First-principles data

(111)A-oriented GaAs with a clean 2×2 surface, reaction PH2C(CH3)3(g) → PHC(CH3)3* + H* (dissociative adsorption; PHC(CH3)3 goes to the Ga atom and H to the As atom) at two bonded surface atoms (bare Ga and bare As), 1.66 nm² surface cell; r2SCAN+rVV10; R(P-Ga) in the transition-state geometry, new bond 2.38 Å; R(H-As) in the transition-state geometry, new bond 1.71 Å; transition-state interatomic distance of the P–H bond broken in the reaction 1.90 Å; lower limit of the transition-state imaginary frequency 792 cm^-1